Formula, System, Theory, Remark, Result
"Cl-terminated Si(001)-(2×1) with a subsurface Ge neighbour (one atom, just below the reaction site)", "reaction SiH4(g) + Cl* → H* + SiH3Cl(g) (exchange with a surface group; the two bonds swap partners) at a surface Si atom, surface supercell of 2.36 nm²", r²SCAN+rVV10, -, "change in activation energy on including ZPE, with the adsorbed state as the initial state 0.01 eV; ZPE correction to the transition state energy, referenced to the separated reactants 0.04 eV; zero-point energy correction to the adsorption energy before reaction 0.03 eV; zero-point vibrational energy (ZPVE) correction to the reaction energy between separated reactants and separated products 0.03 eV"
otherwise H-covered Si(001) with a (2×1) reconstruction, "reaction PH2* + H* → PH* + H2(g) (elimination from an adsorbed fragment; the group's H leaves with the other site's H, and its P atom bonds to that site) at the two atoms of one dimer (Si-PH2 and Si-H), surface supercell of 2.36 nm²", r²SCAN+rVV10, -, ΔZPE‡ -0.13 eV; zero-point energy correction to the reaction energy to the separated products -0.15 eV
amorphous SiO2 with 1.4 × 10¹⁴ free OH groups/cm², "etch step (*O)3Si(OH) + HF(g) + HF(g) → (*O)3SiF + HF(g) + H2O(g) (HF replacing OH, with a second HF as the proton's relay), initial coordination shell of the reacting Si: 4 O at 1.62, 1.64, 1.64 and 1.66 Å, scissile bond 1.62 Å, supercell area 1.45 nm²", r²SCAN+rVV10, "one patch of a glass that a learned potential made; one site of one small amorphous model; other bonds change too; the surface is metastable, as it has a lower form", "ΔE_ZPE, adsorbed reactant to TS -0.07 eV; zero-point energy correction to the TS energy with respect to the isolated reactants 0.12 eV; zero-point contribution to ΔE_rxn from separated reactants to separated products 0.03 eV"
Ge(111):H (1 H per top Ge), "etch step (*Ge)3GeF + HF(g) + HF(g) → (*Ge)2GeF2 + *GeH + HF(g) (HF breaking the Ge-Ge back bond, with a second HF as the proton's relay), in-plane cell area of 1.25 nm²", r²SCAN+rVV10, -, "ΔE_ZPE, adsorbed reactant to TS -0.18 eV; zero-point energy correction to the TS energy with respect to the isolated reactants -0.03 eV; ZPE correction to the coadsorption energy of both molecules before reaction 0.15 eV; zero-point contribution to ΔE_rxn from separated reactants to separated products 0.01 eV"
"biaxially strained GaN(10-10) (+3.0% in plane, otherwise clean)", "reaction CH3* + H* → CH4(g) (recombinative desorption) at two bonded surface atoms (Ga-CH3 and N-H), surface supercell of 1.40 nm²", r²SCAN+rVV10, -, ΔZPE‡ -0.15 eV; zero-point energy correction to the reaction energy to the separated products -0.08 eV
β-Si3N4(10-10) bearing 4.5 NH2 groups and 4.5 NH groups per nm², "reaction N-H* + SiMe3(NMe2) → N-SiMe3* + HNMe2 (first ligand exchange), surface supercell of 1.32 nm²", r²SCAN+rVV10, -, "change in activation energy on including ZPE, with the adsorbed state as the initial state -0.01 eV; ZPE correction to the transition state energy, referenced to the separated reactants -0.01 eV; zero-point energy correction to the adsorption energy before reaction 0.00 eV; zero-point vibrational energy (ZPVE) correction to the reaction energy between separated reactants and separated products 0.02 eV"
otherwise H-covered 4H-SiC(0001) with bilayer steps, "reaction SiH2Cl2(g) → SiHCl2* + H* (dissociative adsorption; SiHCl2 goes to the C atom and H to the Si atom) at an atom of a step's edge and the lower terrace's nearest (bare C and bare Si), 2.62 nm² cell", r²SCAN+rVV10, -, "change in activation energy on including ZPE, with the adsorbed state as the initial state -0.01 eV; ZPE correction to the transition state energy, referenced to the separated reactants 0.00 eV; zero-point energy correction to the adsorption energy before reaction 0.00 eV; ZPE contribution to the overall reaction energy, from the separated reactants to the product 0.10 eV"
unpassivated InAs(110) surface, "reaction HfCl4 → HfCl3* + Cl* (dissociative adsorption), surface supercell of 1.57 nm²", r²SCAN+rVV10, -, "change in activation energy on including ZPE, with the adsorbed state as the initial state -0.01 eV; ZPE correction to the transition state energy, referenced to the separated reactants 0.01 eV; zero-point energy correction to the adsorption energy before reaction 0.01 eV; ZPE contribution to the overall reaction energy, from the separated reactants to the product 0.01 eV"
"AlN(10-10), with one NH2 on each top Al and one H on each top N", "reaction N-H* + N-AlCl2* → (N)2AlCl* + HCl (later ligand exchange; following N-H* + AlCl3 → N-AlCl2* + HCl; the grafted Al is bonded to one N and two NH2 of the surface), 0.93 nm² cell", r²SCAN+rVV10, other bonds change too; the saddle may be that of another motion, ΔZPE‡ -0.03 eV
β-ZrF4(100) bearing one additional ZrF4 unit, "ligand transfer F* + Hacac → acac* + HF, which hands acac to the added Zr atom (originally bonded to 6 F), cell area 1.54 nm²", r²SCAN+rVV10, the saddle may be that of another motion, ZPE(TS) − ZPE(adsorbed state) -0.08 eV; ZPE correction to the transition-state energy (vs. separated reactants) -0.04 eV